| Formula | Symmetry | Theory | Total magnetization excluding 4f moments [μB per formula unit] |
|---|---|---|---|
| NdMnSi | P4/nmm | r2SCAN | 0.00 |